Simulation summary

Pd5Pt5Ru2 [Pmma], 2 + 2 superlattice by DFT (PBEsol) -> calculated band gap 0.00 eV